We ran LDA on r2SCAN+rVV10 geometries on a polar o-phase (Pca21) Hf0.5Zr0.5O2 (001) film with 6 layers of metal ions and vacuum on both sides (polar axis c, Hf and Zr in alternate planes, with 2 × (OH⁻ added on the positive face and H⁺ added on the negative face) per 26 Å² cell, faces named by its polarization as cut) (remark: not checked against measurements; the film left that phase as it relaxed, and what it became depends on the search; rough, as the bare film leaves this phase) and found that its E_ads per charge pair put on the faces of the bare film by taking up H2O (negative if favourable) is -2.508 eV.